ordered Zr₀.₇₅Ti₀.₂₅N (100) surface in I4/mmm, no. 139, 4.5 Å thick; r2SCAN+SOC; surface energy 1.53 J/m2
SrAu₃Si₂ (100) surface in C2/m, no. 12, 21.9 Å thick; r2SCAN+D3(BJ)-ATM+SOC (remark: doubtful: it includes the strain energy of another functional's geometry); surface energy 1.06 J/m2
MgCo in Fd3̄m, no. 227; hybrid DFT (HSE06); density of states within about 0.4 eV of the Fermi level 0.434 states/eV per atom; spin polarisation near the Fermi level -38.47 %; largest spin moment on one atom 2.289 μB
Ag₂TcBr₆ in R3̄, no. 148; r2SCAN+rVV10; volume 25.9 Å³/atom
CuNiP in F4̄3m, no. 216; DFT (PBEsol); density of states within about 0.4 eV of the Fermi level 0.588 states/eV per atom
TiSn2S2SeTe3 in P1; r2SCAN+D3(BJ); formation energy -0.54 eV/atom
CaScZn₄ in F4̄3m, no. 216, Hf_{Sc}, on 1 of 4 sublattice sites; vdW-DF; density of states within about 0.4 eV of the Fermi level 0.574 states/eV per atom
Mg₄Rh₂AuCu in R3̄m, no. 166, Rh_{Cu}⁰, 32-atom cell, μi = μi(pure element); DFT (r2SCAN); formation energy -1.19 eV
CaCu₄Zn₂ (101) surface in I4/mmm, no. 139, 3.9 Å thick; HSE12s (remark: doubtful: the k-mesh, or the interpolation on it, may be too coarse); density of states within about 0.2 eV of the Fermi level 0.300 states/eV per atom
SrLaSi3 in Cmcm, neutral Si interstitial, 30-atom cell, from the pure elements; OFR2 (remark: doubtful: it includes the strain energy of another functional's geometry); formation energy 2.33 eV
TaW3MoN5 in P3m1, neutral W-on-Mo antisite, 40-atom cell; hybrid DFT (HSE06) (remark: doubtful: the cells may differ in a second way, such as a distortion that only some of them made, so their differences needn't come from the stated change); density of states within about 0.4 eV of the Fermi level 0.351 states/eV per atom
HfVO₄ in Pmc2₁, no. 26; rSCAN; computed band gap 0.22 eV
RbZnP (112̄0) surface in P6̄m2, no. 187, 8.1 Å thick; HISS+SOC; computed band gap 2.12 eV
In3Al2P5 in C2/m; OFR2; density of states within about 0.2 eV of the Fermi level 0.456 states/eV per atom
Ba₃Mg₂Zn in P4/mmm, no. 123; mBEEF; density of states within about 0.4 eV of the Fermi level 0.899 states/eV per atom
Mg₃SSe₂ in Cc, no. 9, Cl_{S}, on 1 of 6 sublattice sites; DFT (PBEsol) (remark: doubtful); substitution energy 1.31 eV
α-V₂O₅, Ge_{O} (1-fold site), on 1 of 20 sublattice sites; DFT (r2SCAN); substitution energy 2.37 eV
LaScNiS₃ in P2₁/m, no. 11, Sᵢ⁰, cell size N_atoms = 24; PBE0 (remark: doubtful); computed widest gap near the Fermi level 0.577 eV; computed gap between filled and empty levels 0.577 eV
breyite (CaSiO₃) in P1̄, no. 2, Cu_{Ca} (site 3 of 3), on 1 of 6 sublattice sites; DSH (remark: doubtful); computed widest gap near the Fermi level 8.451 eV
Ca₃Ga₂Ge₄ (010) surface in C2/m, no. 12, 4.1 Å thick; hybrid DFT (HSE06); computed smallest direct gap 0.318 eV
Co₄Ni (010) surface in Immm, no. 71, 7.0 Å thick; DFT (PBEsol); density of states within about 0.2 eV of the Fermi level 1.175 states/eV per atom; spin polarisation near the Fermi level -72.04 %; largest spin moment on one atom 1.849 μB
SnO₂ in P3̄m1, no. 164; rev-vdW-DF2; mean electron effective mass 0.27 m_e; vs measured: SnO2 (P42/mnm): electron mass = 0.3 m_e (density-of-states)
Ca₂ZnSn in P4/mmm, no. 123, Va_{Sn}⁰, cell size N_atoms = 32; hybrid DFT (HSE06); density of states within about 0.4 eV of the Fermi level 0.380 states/eV per atom
VPt₁₂Au₃ in P4/mmm, no. 123, Oᵢ⁰, 32-atom cell, μi = μi(pure element); DFT (PBEsol); formation energy 3.19 eV
CrZrCN in R3m, no. 160, Hᵢ⁰, cell size N_atoms = 28; PBEsol+DMFT (remark: not the ground state); largest lasting moment of a d shell in the paramagnet 2.571 μB; largest instantaneous moment of a d shell 2.935 μB
Nb₄AgSnC₂ in P6̄m2, no. 187, Snᵢ⁰, cell size N_atoms = 32; DFT (r2SCAN); largest shift of a host atom 0.928 Å
TiTaW₂ (110) surface in F4̄3m, no. 216, 9.0 Å thick; hybrid DFT (HSE06) (remark: doubtful: it includes the strain energy of another functional's geometry); surface energy 2.82 J/m2
Zn2ZrTi2SnO10 in Cm; OFR2 (remark: doubtful: it includes the strain energy of another functional's geometry); energy of mixing from Zn2ZrTi3O10 and Zn2ZrSn3O10 in the Cm structure 20.39 meV/atom
Hf₂WIrO₈ in Cmm2, no. 35; DFT (PBEsol); formation energy -2.43 eV/atom
cubic WO₃, Mn_{W}, on 1 of 8 sublattice sites; SCAN+rVV10 (remark: doubtful: the cell isn't fully relaxed); substitution energy 5.40 eV
HfZrGe2As2 in P4mm, neutral As vacancy (9-fold site), 24-atom cell, from the pure elements; DFT (PBEsol); formation energy 2.63 eV
V₁₄MoIr in P4/mmm, no. 123, Va_{V}⁰ (site 2 of 5), cell size N_atoms = 32; DFT (r2SCAN); density of states within about 0.4 eV of the Fermi level 1.216 states/eV per atom